DFT results

Crystal	Symmetry	Case	Method	Lowest Γ-point phonon frequency excluding acoustic modes (imaginary reported as negative) [cm-1]
CoSn2I6	C2/m	on the lattice of CoPb2I6	rVV10	14.44
CrFeCoPb	#216	using the CrFeCoGe cell parameters	PET-OMat-S (machine-learned potential)	252.6
Cd3As2O8	#2	-	HSE06	-46.61
KSnH	#40	biaxially strained by -3% in the (001) plane, cell otherwise fixed	r2SCAN	33.11
Hf2ZrS3Se3	#156	1 GPa	r2SCAN+D3(BJ)	21.97
YRhBC	#129	-	PET-OMat-S (machine-learned potential)	93.49
CrB-type scandium monosilicide	#63	ε_[010] = -2%, uniaxial	CHGNet 0.3.0 (machine-learned potential)	58.96
ScAlO3	P21/m	-	HSE06	126.4